Crystal & Space group & Method & Result \\
\hline
GaCaSrSi & Amm2, No. 38 & DFT (r2SCAN) & nearest neighbours (Ga–Si) 2.55 Å; nearest neighbours (Ca–Ga) 3.19 Å; nearest neighbours (Sr–Si) 3.23 Å \\
Zr$_2$GeN & P6$_3$/mmc, No. 194 & DFT (r2SCAN) & nearest neighbours (Zr–N) 2.28 Å; nearest neighbours (Zr–Ge) 2.85 Å \\
NpCl$_4$ & I4$_1$/amd, No. 141 & r²SCAN+rVV10 & nearest neighbours (Np–Cl) 2.64 Å \\
Na3Bi & Fm-3m & r²SCAN+rVV10 & nearest neighbours (Na–Bi) 3.28 Å; nearest neighbours (Na–Na) 3.28 Å \\
CuTlTeS$_3$ & Cmcm, No. 63 & DFT (r2SCAN) & nearest neighbours (Cu–S) 2.29 Å; nearest neighbours (Te–S) 2.67 Å; nearest neighbours (Tl–S) 3.20 Å \\
InWNb$_{14}$ & P4/mmm, No. 123 & DFT (r2SCAN) & nearest neighbours (Nb–Nb) 2.79 Å; nearest neighbours (Nb–W) 2.81 Å; nearest neighbours (Nb–In) 2.94 Å \\
MgAuIn & F-43m & DFT (r2SCAN) & nearest neighbours (Au–In) 2.79 Å; nearest neighbours (Mg–Au) 2.79 Å \\
Ga$_4$Ag$_2$Sc$_3$ & C2/m, No. 12 & DFT (r2SCAN) & nearest neighbours (Ga–Ga) 2.53 Å; nearest neighbours (Ag–Ga) 2.56 Å; nearest neighbours (Sc–Ga) 2.90 Å \\
MnAg3Au6 & P-1 & DFT (r2SCAN) & nearest neighbours (Mn–Au) 2.81 Å; nearest neighbours (Au–Au) 2.84 Å; nearest neighbours (Ag–Au) 2.86 Å; nearest neighbours (Ag–Ag) 2.88 Å \\
TaCr2 & Fd-3m & DFT (r2SCAN) & nearest neighbours (Cr–Cr) 2.44 Å; nearest neighbours (Ta–Cr) 2.86 Å \\
Ga$_4$RhZr & Cmcm, No. 63 & DFT (r2SCAN) & nearest neighbours (Rh–Ga) 2.41 Å; nearest neighbours (Ga–Ga) 2.67 Å; nearest neighbours (Zr–Ga) 2.72 Å \\
Mo3PdN & Pm-3m & DFT (r2SCAN) & nearest neighbours (Mo–N) 2.04 Å; nearest neighbours (Mo–Pd) 2.89 Å \\
Co$_{10}$ZrSc & Pmmm, No. 47 & DFT (r2SCAN) & nearest neighbours (Co–Co) 2.38 Å; nearest neighbours (Sc–Co) 2.74 Å; nearest neighbours (Zr–Co) 2.76 Å \\
SrMg4In8 & I4/mmm & DFT (r2SCAN) & nearest neighbours (Mg–In) 3.02 Å; nearest neighbours (In–In) 3.14 Å; nearest neighbours (Sr–In) 3.55 Å \\
ScRhPdPt & Pmmm & DFT (r2SCAN) & nearest neighbours (Pd–Pt) 2.78 Å; nearest neighbours (Sc–Rh) 2.78 Å \\
LaRbSiSe$_4$ & P2$_1$, No. 4 & r²SCAN+rVV10 & nearest neighbours (Si–Se) 2.24 Å; nearest neighbours (La–Se) 3.03 Å; nearest neighbours (Rb–Se) 3.45 Å \\